{"formula": "21R-SiC", "case": "bismuth atom occupying a silicon lattice site (BiSi) (site 2 of 7), 4.76% Bi", "xc": "r2SCAN meta-GGA", "remark": "doubtful", "cell spin magnetic moment [Bohr magnetons]": 0.500, "highest spin moment of any atom [Bohr magnetons]": 0.053}